ordered TiPdGe0.5Si0.5 (Pmn2_1, orthorhombic) by SevenNet-0 (machine-learned potential) → K_0 149 GPa
ordered Ge0.5Si0.5O2 (I-4m2, tetragonal) by WC → calculated bandgap energy 3.39 eV
beta-Y2Si2O7 by r2SCAN+rVV10 → K_0 149 GPa; vs expt.: Y2Si2O7 (γ, P21/c): bulk modulus 112 GPa (ceramic)
ordered GaSe0.875S0.125 (Cm, monoclinic), sheared by +1.5% between the [100] and [010] axes by HSE06@PBE → calculated lowest direct band-gap energy E_dir 1.570 eV
ordered Zr0.5Hf0.5O2 (P-4m2, tetragonal), ε_[110] = +1.2%, uniaxial by GGA-PBE → E(ε) − E(0) 1.926 meV per atom, uniaxial stress σ (positive in tension) 4.814 GPa
AlSb by r2SCAN meta-GGA → Hill-averaged Poisson ratio 0.257, Vickers hardness (empirical model) 4.882 GPa, longitudinal acoustic velocity (polycrystalline average) 4.864 km/s, speed of sound (shear waves, polycrystal) 2.782 km/s, Debye temperature Θ_D from the average sound velocity 297.6 K; vs expt.: Poisson's ratio 0.33 (zincblende), Knoop hardness 4 GPa, longitudinal speed of sound 4.91 km/s, transverse speed of sound 2.84 km/s, Debye temperature 292 K
CdSnTe3 (R3m), +4.5% uniaxial strain along [1-100] by GGA-PBE → average strain perpendicular to the loading direction -1.395 %
Pb4AsTe2Br (P1, triclinic), Cm-type ordering by GGA-PBE → mass per unit volume 7.614 g/cm³, average nearest-neighbour interatomic distance 3.086 angstrom
Sn2CO6 (C2, monoclinic) by DFT-LDA → K_0 53 GPa
Mg4As2Se (P-6m2, hexagonal) by r2SCAN meta-GGA → directionally averaged hole effective mass (harmonic mean) 0.530 m0
MnFeNiAl (F-43m, cubic) by RPBE → maximum spin magnetic moment on a single atom 2.799 Bohr magnetons
Li3PTe4 (I-42m, tetragonal) by PET-OMAD-S (machine-learned potential) (remark: doubtful: it relaxed to a cell whose proportions differ from the given one's by over 8%) → volume per atom 28.5 A^3/atom
galena (PbS) (Fm-3m), started as R3m by PET-MAD-S 1.6 (machine-learned potential) → K_0 57 GPa; vs expt.: bulk modulus 62 GPa (298 K, adiabatic)
ordered ZnGa0.5Al1.5O4 (Cm, monoclinic) by GGA-PBEsol → shortest bond length from Ga to its first coordination sphere 1.814 angstrom, distance from gallium to the furthest atom in its first coordination sphere 2.042 angstrom
GaN (P-6m2), at 10 GPa by PET-OMat-S (machine-learned potential) → enthalpy difference with respect to the P63/mmc structure 593.5 meV per atom
ThPdSn (F-43m, cubic) by HSE06 hybrid DFT → calculated lowest direct band-gap energy E_dir 0.783 eV